Simulation summary

KUBr5 in C2/c
functional: r2SCAN+U shifted to the HSE06 gap
energy at which direct absorption first reaches 1 per micrometre: 3.76 eV
theoretical absorption onset energy minus bandgap: 0.54 eV
energy at which direct absorption first reaches 10 per micrometre: 4.07 eV
589 nm absorption coefficient due to k-conserving transitions: 0.00 per μm
ideal solar cell efficiency for a 0.5 μm thick absorber with direct absorption only: 0.6 %

Li2MnHf2Se6 in C2/m
functional: r²SCAN
Mn-site μ_spin magnitude (incl. SOC): 4.40 μ_B

Tl2Mg(SeO4)2·6H2O in P2_1/c
functional: r²SCAN
E_above_hull: 0.0 meV per atom
atomization energy per atom: 3.67 eV per atom
theoretical density: 3.85 g/cm3
formation energy per atom including spin-orbit coupling: -1.121 eV per atom

CdSnAsP in Cc
functional: r2SCAN with spin–orbit coupling
ΔSO: 0.19 eV
valence-band spin splitting Δv: 5 meV
linear spin-splitting coefficient for holes: 0.72 eV Å
conduction band spin-splitting energy: 4 meV
spin-splitting parameter α of the conduction band: 0.57 eV Å